When a surface F atom (bonded to 2 Al; 0.1 Å above the adsorbate-free surface's top heavy atom) beside intact adsorbed BCl3 on a-Al2O3 (7.2 F/nm²) (coverage 0.90 per nm²) is calculated with r2SCAN+rVV10 (remark: one small patch, and a learned potential made the glass; the surface is metastable, as it has a lower form; partly dissociated, with a bond stretched by over 18%; at best metastable, as a reacted form is lower; a bond of the surface opens), the bond length d(F-Al) is 1.85 Å.